Computed values

Gd2OS2 (P21/c, no. 14), 155Gd Mössbauer resonance by r2SCAN meta-GGA → mean isomer shift δ with respect to a source in SmPd3 0.54 mm/s
Sc4MgCu5 (P4/mmm, no. 123) by r2SCAN meta-GGA → lightness (L*) 74, a* value 0.00, colour coordinate b* 14, colour coordinate C* (CIELAB) 14
Hg5O4Cl2 (Ibam, no. 72) by r2SCAN meta-GGA → Hg 5d PDOS per atom integrated over occupied states 9.8, occupied Hg 5d band center relative to the valence band maximum -5.38 eV, O 2p PDOS per atom integrated over occupied states 5.1, occupied O 2p band center relative to the valence band maximum -2.85 eV, Cl 3p PDOS per atom integrated over occupied states 5.7, occupied Cl 3p band center relative to the valence band maximum -1.77 eV
ScMn2Sn2 (I4/mmm, no. 139), 119Sn Mössbauer resonance by r2SCAN meta-GGA → isomer shift (IS) at the Sn site relative to CaSnO3 or SnO2 1.67 mm/s, quadrupole splitting (QS) at the Sn site -0.67 mm/s, V_zz at the Sn nucleus 8.05 ×10²¹ V/m², electric field gradient asymmetry η at the tin nucleus 0.00
AgGaGeS4 (P1, no. 1) by r2SCAN meta-GGA → rate of change of the band gap with pressure 37.2 meV/GPa, calculated volumetric deformation potential of the energy gap -1.25 eV, calculated rate of change of the minimum vertical gap with the natural logarithm of volume -1.43 eV, B 33.6 GPa
Cs2SnIBr5 (I4mm, no. 107) by r2SCAN+rVV10 shifted to the HSE06 gap → calculated absorption onset relative to the band gap 0.39 eV, direct absorption onset at α = 10 μm⁻¹ 3.63 eV, optical absorption coefficient for vertical transitions at a wavelength of 589 nm 0.51 per μm, ideal solar cell efficiency for a 0.5 μm thick absorber with direct absorption only 17.4 %
Ba2Ni2Ga3 (C2/m, no. 12) by r2SCAN meta-GGA → hyperbolic spectral bandwidth Δ(ħω) 0.00 eV, mean ε2 over 800–2500 nm (interband only, no Drude term) 29
InZrSeS (R3m, no. 160) by r2SCAN meta-GGA → In 5s contribution to N(E_F) in states per eV per In atom 0.080, In 5p contribution to N(E_F) in states per eV per In atom 0.75, Zr 4d contribution to N(E_F) in states per eV per Zr atom 0.88, Se 4p contribution to N(E_F) in states per eV per Se atom 0.10, S 3p contribution to N(E_F) in states per eV per S atom 0.11
Ni6SnSb (Pmm2, no. 25) by r2SCAN meta-GGA → N(E_F) with SOC 0.63 per eV per atom
BiMgVO5 (P21/c) by r2SCAN meta-GGA → electron effective mass for density of states calculations 8.6 m_e, CB effective density of states at room temperature 6.3e+20 cm⁻³, energy separation between the two lowest conduction bands 0.00 eV, hole eff. mass 4.5 m_e, hole density-of-states effective mass 9.6 m_e, VB effective density of states at room temperature 7.4e+20 cm⁻³
Ca2Zn3Sn6 (Cmcm, no. 63) by r2SCAN meta-GGA → electronic DOS at the Fermi energy 0.23 per eV per atom
RbGaO2 (Pbca, no. 61) by r2SCAN meta-GGA → heat of formation -2.01 eV/atom
CaLa2Bi9 (P4/mmm) by r2SCAN+rVV10 → Bader partial charge averaged over Ca sites 1.38 e, Bader partial charge averaged over La sites 1.44 e, Bader partial charge averaged over Bi sites -0.47 e
CaBiCuS3 (P21/m) by r2SCAN meta-GGA → electron effective mass m_e* along the b direction 0.29 m_e, electron effective mass m* along a direction tilted 8° from the reciprocal axis a* 1.3 m_e, electron effective mass at 8° from the c axis 3.3 m_e
Dy2Au2Sn (P42/mnm, no. 136) by r2SCAN meta-GGA → V_zz at the Sn nucleus 3.88 ×10²¹ V/m², electric field gradient asymmetry η at the tin nucleus 0.00
TmCuSn (P63/mmc) by r2SCAN meta-GGA (remark: metallic, and in good metals electrons carry most of the heat) → B/G ratio 1.70, compressional wave velocity 4.03 km/s, transverse elastic wave velocity v_t 2.31 km/s, average sound velocity 2.57 km/s, characteristic Debye temperature Θ 278 K, minimum lattice thermal conductivity κ_min 0.63 W m-1 K-1